Computed values

GeSi7 (space group R-3m), B substituting for Si (next to 6 Si), 1 in 28 / GFN1-xTB (tight binding) / density of electronic states g(E) within roughly 0.4 eV on either side of the Fermi level: 0.729 states/eV per atom
(10-10) Al3CoNi2Zr3 surface (space group P-62m), 11.7-Å-thick slab / HSE12 / density of electronic states g(E) within roughly 0.2 eV on either side of the Fermi level: 0.459 states/eV per atom
Ag6ClF3Mo2O7 (space group P3m1), N dopant on an O site (site 2 of 3), substituted fraction x = 1/14 / DFT-HSE06 (remark: doubtful: it includes the strain energy of another functional's geometry) / energy of substitution: 4.93 eV
ScZn2BiO6 (space group R3), Au substituting for Zn (site 2 of 2), 1 in 8 / DFT-HSE06 (remark: doubtful: it includes the strain energy of another functional's geometry) / energy of substitution: 5.20 eV
(11-20) Al2C2TaTi3 surface (space group P3m1), 6.1-Å-thick slab / DFT-PBEsol / surface formation energy: 2.80 J/m²
(1 1 0) Cl6Cs2Mn surface (space group Fm-3m), 10.7-Å-thick slab / WC / ionization potential (IP): 6.43 eV
AgAuPd2Sn4 (space group P-3m1), neutral C interstitial, 32-atom supercell / BEEF-vdW / density of electronic states g(E) within roughly 0.4 eV on either side of the Fermi level: 0.391 states/eV per atom
RuAl5 (space group I4/mcm) / DFT-PBEsol / bulk modulus: 110 GPa
RuRhPt6 (space group P4/mmm), neutral Pt-on-Ru antisite, 32-atom cell, from the pure elements / PET-OMat-S (machine-learned potential) / E_f: -0.25 eV
La3IrNi2Sn3 (space group P-62m), (10-10) surface, 19.2 Å film / DFT-r2SCAN / surface formation energy: 1.12 J/m²
Ga2Ir4MgSc (space group P4/mmm) / r2SCAN+SOC / density of electronic states g(E) within roughly 0.4 eV on either side of the Fermi level: 0.200 states/eV per atom
AgSr8Zn (space group Cmmm) / PET-OMat-S (machine-learned potential) / bulk modulus: 14 GPa